| Crystal | Symmetry | Case | Theory | Remark | Result |
|---|---|---|---|---|---|
| rhombohedral indium monosulfide (InS) | #160 | freestanding sheet, 4 layers | PBE+D3(BJ) | - | average nearest-neighbour interatomic distance 2.531 Å; geometric thickness (center to center of the outermost atoms) 29.26 Å; average spacing between neighboring layers 8.027 Å |
| triclinic Ge2HfSiN4O2 | #1 | - | PBEsol | - | hole conductivity effective mass (directional harmonic mean) 3.609 m₀ |
| rhombohedral ordered Mg0.2Zn0.8S | #160 | P on the S site (site 2 of 5), 20% P | PBEsol | - | calculated largest energy gap near the Fermi level 0.772 eV; calculated highest occupied to lowest unoccupied eigenvalue gap 0.000 eV |
| (100) monoclinic ordered Sc0.5In0.5N surface | #12 | 20.6 Å film | PBEsol | - | calculated E_g^dir 1.952 eV |
| Co3Ir | Pm-3m | - | PBE | doubtful: it includes the strain energy of another functional's geometry | enthalpy of mixing ΔH_mix with respect to pure Fm-3m iridium and Fm-3m cobalt 69.02 meV atom⁻¹ |
| (001) orthorhombic SrPtIn2 surface | #63 | 12.0 Å film | MACE-MPA-0 (machine-learned potential) | - | γ_surf 0.74 J/m2 |
| orthorhombic MnCoF4 | #35 | Cl on the F site (next to 2 Co and 1 Mn), 1 in 16 | PBE | - | total magnetization of the cell 0.000 Bohr magnetons; largest atomic spin magnetic moment 4.558 Bohr magnetons |
| YAl3P2N2 | Cm | - | vdW-DF-C09 | - | m_e* 0.36 m₀ |
| (001) tetragonal PdCu3As2 surface | #115 | 11.8 Å film | PW91 | - | work function 4.55 eV |
| Zn4SeS3 | P-43m | - | WC | doubtful: it includes the strain energy of another functional's geometry | excess enthalpy over a mechanical mixture of F-43m ZnS and F-43m ZnSe 7.565 meV atom⁻¹ |
| (010) B19′ NiTi surface | - | 9.9 Å film | PBEsol | - | density of states within about 0.2 eV of the Fermi energy 1.015 states/eV per atom |
| α-cristobalite GeO2 | P41212 | (001) surface, 10.8 Å film | vdW-DF | - | ionization energy 8.03 eV |
| (100) ε-hafnium dihydride surface | #139 | 8.7 Å film | PBEsol | - | γ_surf 2.16 J/m2 |
| (11-20) rhombohedral lanthanum oxyfluoride surface | - | 8.0 Å film | PBE | doubtful: it includes the strain energy of another functional's geometry | γ_surf 0.75 J/m2 |
| trigonal MgCdZn2S4 | #156 | Hg on the Cd site, 1 in 4 | PBEsol+D3(BJ) | - | calculated largest energy gap near the Fermi level 1.532 eV; calculated highest occupied to lowest unoccupied eigenvalue gap 1.532 eV |
| trigonal TaWS3Se | #156 | P on the S site (site 1 of 3), 8.33% P | PBE+D3(BJ) | - | density of states within about 0.4 eV of the Fermi energy 0.447 states/eV per atom |
| (11-20) rhombohedral Pb5S3SeTe surface | #160 | 6.4 Å film | PBEsol | - | EA 3.99 eV |
| (110) chalcopyrite lithium indium telluride surface | #122 | 11.5 Å film | PBE | - | EA 3.96 eV |
| tetragonal WGeSi | #123 | Sn on the Ge site, 1 in 8 | PBE | - | density of states within about 0.4 eV of the Fermi energy 0.210 states/eV per atom |
| GaAs | P3m1 | neutral Ga vacancy, 36-atom cell, Ga-rich | MACE-MPA-0 (machine-learned potential) | - | ΔE_f 2.40 eV |
| zinc-blende SiGe | F-43m | Sb substituting for Si, 1 in 27 | MACE-MPA-0 (machine-learned potential) | - | substitution energy 0.27 eV |
| trigonal MoVS2Te2 | #156 | neutral missing vanadium atom, 24-atom cell | PBE+D3(BJ) | - | average nearest-neighbor outward relaxation at the defect site -0.046 Å; maximum atomic displacement in the host lattice 0.153 Å |
| cadmium(II) fluoride (CdF2) | - | freestanding sheet | LAK | - | ionization energy 9.32 eV |
| Sn2GeSSe5 | Cm | sheet, 3 layers | r²SCAN+D3(BJ) | doubtful | ionization energy 6.26 eV |
| RuNi | - | (101) film, about 8 Å thick ({111} on the underlying cubic axes), with Al for the outermost Ni | PBE | - | work function 4.73 eV |
| rhombohedral CdInAlO4 | #160 | - | PBEsol | - | elastic constant C13 131.2 GPa; elastic constant C33 295.7 GPa; elastic constant C44 22.08 GPa; Voigt-Reuss-Hill Poisson ratio ν_VRH 0.394; aggregate compressional wave velocity V_P 5.933 km/s; transverse wave speed c_T in a polycrystalline solid 2.482 km/s |
| (11-20) rhombohedral CoAl3 surface | #166 | 4.2 Å film | r2SCAN | - | work function 4.21 eV |
| (0001) hexagonal lanthana surface | - | 18.1 Å film | WC | doubtful: it includes the strain energy of another functional's geometry | γ_surf 0.86 J/m2 |
| monoclinic Cd2Zn8Te3S3Se4 | #6 | - | PBE | - | m_e* 0.11 m₀ |
| L12 Fe3Ni | - | - | WC | - | total magnetic moment per atom 1.98 μB per atom |
| orthorhombic Cs2Pb2Br3Cl3 | #69 | - | PBE+D3(BJ) | - | m_e* 0.23 m₀ |
| beta-gallium(II) sulfide | - | - | PBEsol+D3 | - | hole conductivity effective mass (directional harmonic mean) 0.387 m₀ |